ordered ZnS0.5Se0.5 [R3m] (at 3 GPa) was studied in MACE-MPA-0+D3(BJ) (machine-learned potential), where its ΔH relative to P3m1 equals -2.78 meV atom⁻¹.
Within PET-OMat-S (machine-learned potential), CdMnTe2 [I-42d] (at 1.5 GPa) is found to have a ΔH relative to P3m1 of -10.30 meV atom⁻¹.